Simulation summary

In2GaN3 [I-4m2] by PET-OMat-S+D3(BJ) (machine-learned potential) => volume 14 Å³ per atom
Nb3RuN4 [P3m1] by DFT-PBEsol => density of states within about 0.2 eV of the Fermi level 0.429 states/eV per atom
YSc2AlN4 [C2], -0.75% biaxial strain in the (100) plane by DFT-PBEsol => lattice constant a 6.325 Å, lattice constant b 12.54 Å, lattice constant c 5.496 Å, density 4.836 g/cm³, mean distance to the nearest neighbour 2.145 Å, shortest distance from Sc to its first shell of neighbours 2.125 Å
ordered AlAs0.5Sb0.5 [P-4m2], ε_biax = +1% in the (001) plane by revPBE => mean electron effective mass 0.10 electron masses
MgO (magnesium oxide) [P42/mnm] by PET-OMat-S (machine-learned potential) => energy relative to the wurtzite structure 23.25 meV/atom
Pb2ZrTiO6 [P4/mmm] by DFT-PBEsol => volume 13 Å³ per atom
B2NP [P-6m2] by PET-OMAD-S (machine-learned potential) (remark: doubtful: it includes the strain energy of another functional's geometry) => formation energy 0.1 eV per atom
Ag3Cu3Sn2 [Pmm2], ε_biax = -3% in the (001) plane by DFT-PBEsol => volume 16 Å³ per atom